{"compound": "triclinic NiV₂Te₂O₁₀", "space_group": "P1̄", "method": "r2SCAN+U", "calculated volume deformation potential a_V of the bandgap [eV]": 1.80, "dE_g/dP [meV per GPa]": -27.6, "calculated direct-gap volume deformation potential a_V [eV]": 1.67, "increase in the magnetic moments when the cell volume grows by 1% [%]": 0.01}
{"compound": "MgIn2C2", "space_group": "P-3m1", "method": "r2SCAN", "calculated volume deformation potential a_V of the bandgap [eV]": -4.18, "dE_g/dP [meV per GPa]": 46.2, "calculated direct-gap volume deformation potential a_V [eV]": -4.18}
{"compound": "monoclinic NaNiO₂", "method": "r2SCAN", "calculated volume deformation potential a_V of the bandgap [eV]": 1.33, "dE_g/dP [meV per GPa]": -10.5, "calculated direct-gap volume deformation potential a_V [eV]": 1.29, "increase in the magnetic moments when the cell volume grows by 1% [%]": 0.23}
{"compound": "cubic Ca₂FeH₆", "space_group": "Fm3̄m", "method": "r2SCAN", "calculated volume deformation potential a_V of the bandgap [eV]": -1.00, "dE_g/dP [meV per GPa]": 15.4, "calculated direct-gap volume deformation potential a_V [eV]": -1.01}
{"compound": "zinc blende CdSe", "space_group": "F4̄3m", "method": "r2SCAN+rVV10", "calculated volume deformation potential a_V of the bandgap [eV]": -2.17, "dE_g/dP [meV per GPa]": 40.1, "calculated direct-gap volume deformation potential a_V [eV]": -2.17}
{"compound": "orthorhombic TlO(OH)", "space_group": "Pmn2₁", "method": "r2SCAN", "calculated volume deformation potential a_V of the bandgap [eV]": -1.21, "dE_g/dP [meV per GPa]": 11.7}
{"compound": "monoclinic ScAl₃N₄", "space_group": "Cm", "method": "r2SCAN", "calculated volume deformation potential a_V of the bandgap [eV]": -5.29, "dE_g/dP [meV per GPa]": 28.5, "calculated direct-gap volume deformation potential a_V [eV]": -6.04}
{"compound": "orthorhombic RbO₂", "space_group": "Immm", "method": "r2SCAN", "calculated volume deformation potential a_V of the bandgap [eV]": 1.32, "dE_g/dP [meV per GPa]": -56.9, "calculated direct-gap volume deformation potential a_V [eV]": 0.46, "increase in the magnetic moments when the cell volume grows by 1% [%]": 0.04}